First-principles data

With r2SCAN, we obtain for Sr4NpN5 in I4 a calculated least direct gap with spin-orbit coupling of 0.78 eV. With r2SCAN+rVV10, we obtain for Pb2MgO2Cl2 in C2/m a calculated least direct gap with spin-orbit coupling of 2.99 eV.